SiC (space group F4̄3m), Ge_Si substitutional defect at a 90° Shockley partial with C core, Burgers vector 1/6⟨112⟩, line along ⟨110⟩, glide plane (111), core structure: glide set, with the double-period reconstruction, one defect per 12.3 Å of line
functional: r2SCAN
remark: this method missed its lab check in Si
defect–dislocation interaction energy at defect charge q = 0, with attraction counted as positive: 0.29 eV

Si (space group Fd3̄m), substitutional Se on the Si site at the 90° Shockley partial dislocation, Burgers vector 1/6⟨112⟩, line along ⟨110⟩, glide plane (111), core structure: glide set, with the double-period reconstruction, one defect per 15.4 Å of line
functional: r2SCAN
remark: this method missed its lab check
Eb to the dislocation (Eb > 0 attractive), EF at midgap, q_core = 0, q_bulk = +1: 0.85 eV
defect–dislocation interaction energy at defect charge q = +2, with attraction counted as positive: 0.41 eV
defect–dislocation interaction energy at defect charge q = +1, with attraction counted as positive: 0.67 eV
defect–dislocation interaction energy at defect charge q = 0, with attraction counted as positive: 1.04 eV

GaAs (space group F4̄3m), Mn substituting for Ga at the Ga-core Lomer edge dislocation, Burgers vector 1/2⟨110⟩, line along ⟨110⟩, glide plane (001), core structure: 5/7 ring, one defect per 16.0 Å of line
functional: dielectric-dependent r2SCAN hybrid on r2SCAN geometries
remark: the same calculation in r2SCAN missed its lab check in Si; may be much too strong, as the cell's other dislocations add to the shear; includes the potential of a charged line, which depends on the cell; the crystal between the cell's cores is strongly sheared
defect–dislocation interaction energy at defect charge q = -1, with attraction counted as positive: 0.30 eV

Ge (space group Fd-3m), S on Ge's site at the 90° Shockley partial, Burgers vector 1/6⟨112⟩, line along ⟨110⟩, glide plane (111), core structure: glide set, with the double-period reconstruction, one defect per 16.1 Å of line
functional: HSE06 on r2SCAN geometries
remark: the same calculation in r2SCAN missed its lab check in Si; an electronic state is unsure
defect–dislocation interaction energy, attraction counted as positive, Fermi energy 0.04 eV above the valence band edge: 0.86 eV
defect–dislocation interaction energy, attraction counted as positive, Fermi energy 0.61 eV above the valence band edge: 1.62 eV

GaN (space group P6₃mc), iron on the gallium site at the undissociated basal-plane screw dislocation, Burgers vector 1/3⟨11-20⟩, line along ⟨11-20⟩, core structure: shuffle set, in the middle of a six-membered ring, one defect per 12.7 Å of line
functional: r2SCAN
remark: this method missed its lab check in Si
defect–dislocation interaction energy, attraction counted as positive, Fermi energy 0.16 eV above the valence band edge: 0.62 eV
defect–dislocation interaction energy, attraction counted as positive, Fermi energy 2.15 eV above the valence band edge: 0.73 eV

InP (space group F-43m), Ni on In's site at the In core of the Lomer edge dislocation, Burgers vector 1/2⟨110⟩, line along ⟨110⟩, glide plane (001), core structure: 5/7 ring, one defect per 16.7 Å of line
functional: r2SCAN
remark: this method missed its lab check in Si; may be much too strong, as the cell's other dislocations add to the shear; the crystal between the cell's cores is strongly sheared
defect–dislocation interaction energy at defect charge q = 0, with attraction counted as positive: 0.67 eV